DFT results

At the PBEsol ΔSCF on HSE06 geometries level, an N atom (bonded to 1 H at 1.01 Å and 2 Si at 1.71 to 1.75 Å; 5.1 Å from the defect's centre; 2.9 Å into the amorphous Si3N4 from the interface) at an N vacancy (charge -1; 5.8 Å into the amorphous Si3N4 from the interface) in a stack of Si3N4 capped with SiO2 (remark: atoms' shifts narrowly missed their lab check; one small model of the interface) shows a N 1s binding energy shift with respect to the same atom without the defect of -0.16 eV, a ΔE_B^initial(N 1s) vs. the same atom without the defect of -0.14 eV and a final-state (screening) contribution to the N 1s binding energy shift relative to the same atom in the defect-free structure of -0.02 eV.
At the HSE06 ΔSCF on r2SCAN+rVV10 geometries level, an N atom (in a molecule with no bond to the surface; bonded to 2 C and Si; accepting an H bond from O) of intact adsorbed SiH2(NEt2)2 on amorphous SiO2 with 4.1 OH per nm² (coverage 0.69 per nm²) (remark: not checked against measurements; one small patch, and a learned potential made the glass; the surface is metastable, as it has a lower form) shows a core-level N 1s binding-energy shift (relative to N bonded to 2 C and Si in gaseous SiH2(NEt2)2) of 0.34 eV.
According to HSE06 ΔSCF on r2SCAN+rVV10 geometries, an N atom (bonded to 3 H, and to Al of the surface; donating an H bond to N) of intact adsorbed NH3 on clean AlN(10-10) surface (coverage 1.08 per nm²) (remark: not checked against measurements) has a N 1s chemical shift referenced to the nitrogen atom bonded to 3 H in the free NH3 molecule of 0.23 eV.
At the PBEsol ΔSCF on r2SCAN+rVV10 geometries level, an N atom (bonded to H and 2 C) of intact adsorbed imidazole on hydroxylated (-111) face of monoclinic-phase HfO2 bearing 2.3 terminal and 2.3 bridging OH groups per square nanometer (coverage 0.76 per nm²) (remark: not checked against measurements) shows a core-level N 1s binding-energy shift (relative to N bonded to H and 2 C in gaseous imidazole) of 0.27 eV.